TaMnGa (Imma) / r²SCAN / average Ta Bader charge: 0.58 e / average Mn Bader charge: -0.07 e / average Ga Bader charge: -0.51 e
CrAu8 (I4/mmm) / r²SCAN / DOS at the Fermi level: 0.29 per eV per atom
Na2B2Se7 (C2/c) / r²SCAN / energy above hull (E_hull): 0.0 meV/atom / cohesive energy E_c: 3.44 eV per atom / calculated density: 3.90 g/cm³
Sc₃TiNi₄ (P4/mmm) / r²SCAN / 3d orbital population per Sc atom (occupied states): 2.0 / scandium 3d band centre (filled states only, Fermi level at zero): -2.25 eV / 3d orbital population per Ti atom (occupied states): 2.9 / titanium 3d band centre (filled states only, Fermi level at zero): -2.41 eV / 3d orbital population per Ni atom (occupied states): 8.9 / nickel 3d band centre (filled states only, Fermi level at zero): -2.25 eV
Sr2AgN (R3m) / r²SCAN+rVV10 / formation energy: -0.50 eV per atom
Sc₅Zn₂Bi (I4/mcm) / r²SCAN / ρλ along the worst axis: 40.2 ×10⁻¹⁶ Ω m²
YScCSe (P6₃mc) / r²SCAN / second-order elastic constant C11: 205 GPa / second-order elastic constant C12: 70.3 GPa / second-order elastic constant C13: 55.8 GPa / second-order elastic constant C33: 235 GPa / second-order elastic constant C44: 78.4 GPa
Sc₄PdAg (F4̄3m) / r²SCAN / number of interstitial electrons per formula unit: 0.58
KNiPaTe3 (P21/m) / HSE06 / computed smallest valence-to-conduction band separation at the same k-point: 0.86 eV
LiBa₂PuO₆ (Fm3̄m) / r²SCAN shifted to the HSE06 gap / static refractive index n(0): 2.13 / high-frequency relative permittivity: 4.55 / real part of the complex refractive index at 589 nm: 2.22 / V_d: 15 / direct absorption onset at α = 1 μm⁻¹: 3.36 eV / computed absorption edge offset above E_g: 0.06 eV
SrCuBe₂F₈ (C2/m) / HSE06 / computed smallest valence-to-conduction band separation at the same k-point: 4.82 eV
Hf₄SiC₂As (P6̄m2) / r²SCAN / computed band gap in the presence of spin-orbit coupling: 0.00 eV